crystal & symmetry & theory & result \\
\hline
PdCr2O6 & Pnnm & r2SCAN+U & average Bader volume of Pd 10.7 Å^3; average Bader volume of Cr 6.9 Å^3; average Bader volume of O 11.3 Å^3 \\
Ta6O13(TeO3)2 & P63/m & r2SCAN+rVV10 & average Bader volume of Ta 8.9 Å^3; average Bader volume of Te 15.8 Å^3; average Bader volume of O 13.4 Å^3 \\
C$_{12}$H$_{10}$N$_2$S$_6$ & P$\bar{1}$ & r2SCAN+rVV10 & average Bader volume of C 9.8 Å^3; average Bader volume of H 6.7 Å^3; average Bader volume of N 22.5 Å^3; average Bader volume of S 24.3 Å^3 \\
Y$_3$Cu$_4$Ge$_4$ & Immm & DFT-r2SCAN & average Bader volume of Y 15.2 Å^3; average Bader volume of Cu 14.8 Å^3; average Bader volume of Ge 22.0 Å^3 \\
Ni3Cu & Pnma & DFT-r2SCAN & average Bader volume of Ni 10.8 Å^3; average Bader volume of Cu 10.6 Å^3 \\
Zr$_2$TiPd & P4/mmm & DFT-r2SCAN & average Bader volume of Zr 18.6 Å^3; average Bader volume of Ti 16.3 Å^3; average Bader volume of Pd 23.8 Å^3 \\
Fe2RuIr9 & P4/mmm & DFT-r2SCAN & average Bader volume of Fe 9.1 Å^3; average Bader volume of Ru 12.2 Å^3; average Bader volume of Ir 15.1 Å^3 \\
Ba2NdCu2NbO8 & P4/mmm, #123 & r2SCAN+U & average Bader volume of Ba 21.8 Å^3; average Bader volume of Nd 15.5 Å^3; average Bader volume of Cu 10.1 Å^3; average Bader volume of Nb 8.6 Å^3; average Bader volume of O 12.6 Å^3 \\